DFT results

| formula | space group | theory | width of the clear window above the lowest plasmon [eV] | width of the hyperbolic range of photon energy [eV] | chroma C* | lightness L* | redness a* | yellowness b* |
|---|---|---|---|---|---|---|---|---|
| Zn2F5 | Immm, no. 71 | r²SCAN+rVV10 | 0.48 | 0.00 | 53 | 60 | 4 | 53 |
| YI | R-3m, no. 166 | r²SCAN+rVV10 | 0.35 | 0.04 | 4 | 63 | -4 | 2 |
| Li2MgSn3 | P-3m1 | r2SCAN meta-GGA | 0.00 | 0.00 | 12 | 97 | -3 | 11 |
| Li5MgAlSn | R3m, no. 160 | r2SCAN meta-GGA | 0.00 | 0.00 | 28 | 63 | 3 | -27 |